compound	space group	theory	result	observed
PaPtP	P6̄m2	PBE	density 13.26 g/cm³; energy above competing phases -14 meV/atom; cohesive energy 6.48 eV/atom; states at Fermi level 0.52 per eV per atom	-
Rh6BeAs4	P-6m2	r2SCAN	density 9.25 g/cm³; energy above competing phases 94 meV/atom; cohesive energy 4.83 eV/atom; states at Fermi level 0.42 per eV per atom	-
In₂(CN₂)₃	C2/m	r2SCAN+rVV10	density 3.83 g/cm³; energy above competing phases 21 meV/atom; cohesive energy 5.25 eV/atom	-
YZn₃	Pnma	r2SCAN+rVV10	density 6.65 g/cm³; energy above competing phases -5 meV/atom; cohesive energy 2.76 eV/atom; states at Fermi level 0.42 per eV per atom	-
KNaAl₂S₄	I4̄	r2SCAN+rVV10	density 2.18 g/cm³; energy above competing phases 43 meV/atom; cohesive energy 4.16 eV/atom	-
SrSn2P2	R-3m	vdW-DF3-opt2	density 4.94 g/cm³; states at Fermi level 0.033 per eV per atom	-
MgRh₂Ga	Fm3̄m	PBEsol	density 9.05 g/cm³; states at Fermi level 0.29 per eV per atom	-
KPtAg	Imma	r2SCAN	density 8.96 g/cm³; energy above competing phases 5 meV/atom; cohesive energy 3.30 eV/atom; states at Fermi level 0.20 per eV per atom	-
KSiBH6	R3m	r2SCAN	density 1.20 g/cm³; energy above competing phases 56 meV/atom; cohesive energy 3.11 eV/atom	-
Na₇LiO₄	P4̄3m	r2SCAN	density 2.43 g/cm³; energy above competing phases 44 meV/atom; cohesive energy 3.10 eV/atom	-
ScTaGeH	I4/mmm	PBEsol	density 8.88 g/cm³; states at Fermi level 0.31 per eV per atom	-
LiRh2P2	P-4m2	r2SCAN	density 5.11 g/cm³; energy above competing phases 110 meV/atom; cohesive energy 4.58 eV/atom; states at Fermi level 0.28 per eV per atom	-
In₂IBr	Pmmn	r2SCAN+rVV10	density 5.40 g/cm³; energy above competing phases 6 meV/atom; cohesive energy 2.68 eV/atom	-
Sr2LaN2	P-3m1	r2SCAN+rVV10	density 4.59 g/cm³; energy above competing phases 6 meV/atom; cohesive energy 4.60 eV/atom; states at Fermi level 0.17 per eV per atom	-
CaBe(CO₃)₂	C2	r2SCAN+rVV10	density 2.78 g/cm³; energy above competing phases 39 meV/atom; cohesive energy 6.11 eV/atom	-
CsSiPTe	Cc	r2SCAN+rVV10	density 3.77 g/cm³; energy above competing phases 126 meV/atom; cohesive energy 3.45 eV/atom	-
TaCuB₄	P6/mmm	r2SCAN	density 8.80 g/cm³; energy above competing phases 221 meV/atom; cohesive energy 6.25 eV/atom; states at Fermi level 0.24 per eV per atom	-
ScBeSi	P4/nmm	r2SCAN	density 3.08 g/cm³; cohesive energy 4.69 eV/atom; states at Fermi level 0.591 per eV per atom	-
K4Ti3O6F4	Fmm2	r2SCAN+rVV10	density 3.47 g/cm³; cohesive energy 5.40 eV/atom	-
K₂(HTeO₃)₂·H₂O	P2₁	r2SCAN+rVV10	density 3.55 g/cm³; energy above competing phases 45 meV/atom; cohesive energy 3.71 eV/atom	-
LiCaSb	P6₃/mmc	r2SCAN	density 3.77 g/cm³; cohesive energy 3.15 eV/atom	-
Pd₂AuH₂	I4/mmm	r2SCAN	density 12.65 g/cm³; energy above competing phases 5 meV/atom; cohesive energy 3.35 eV/atom; states at Fermi level 0.175 per eV per atom	-
CaIn₂Te₃	Immm	r2SCAN+rVV10	density 5.85 g/cm³; energy above competing phases 96 meV/atom; cohesive energy 3.34 eV/atom; states at Fermi level 0.35 per eV per atom	-
lithium aluminate	P6₃mc	r2SCAN	density 3.38 g/cm³; energy above competing phases 40 meV/atom; cohesive energy 5.64 eV/atom	LiAlO2 (γ, P41212): density 2.55 g/cm³